Computed values

We ran optB88-vdW//rev-vdW-DF2 on the reaction Mo((CH3)3CN)2(N(CH3)2)2* → Mo((CH3)3CN)2(N(CH3)2)* + N(CH3)2* on Mo(110) precovered with 9.1 O per nm² (surface cell area 1.75 nm²) (remark: the same calculation in rev-vdW-DF2 missed its lab check on clean surfaces' barriers; the saddle has no imaginary mode on a rigid slab) and found that its apparent activation energy relative to the gas-phase reactant is -2.81 eV and its transition-state destabilization relative to the clean surface, both energies referenced to the gas (positive = less stable) is 1.20 eV.
When the Ru(10-11) surface reaction *Ru(acac)3 → *Ru(acac)2 + *acac (acac: acetylacetonate) is calculated with r2SCAN+rVV10//rev-vdW-DF2 (remark: the same calculation in rev-vdW-DF2 missed its lab check), the apparent activation energy relative to the gas-phase reactant is -5.78 eV.